CaAl<sub>2</sub>SbSe<sub>4</sub> [#164] / r²SCAN+rVV10 / mass that the first step gives off as Se 22.3 %
K<sub>2</sub>CaY<sub>2</sub>Se<sub>5</sub> [#160] / r²SCAN+rVV10 / mass that the first step gives off as Se 45.7 %
Tl<sub>2</sub>Zn<sub>3</sub>Se<sub>4</sub> [#72] / r²SCAN / mass that the first step gives off as Se 8.6 %
NaTh<sub>3</sub>PSe<sub>5</sub> [#31] / r²SCAN+rVV10 / mass that the first step gives off as Se 3.4 %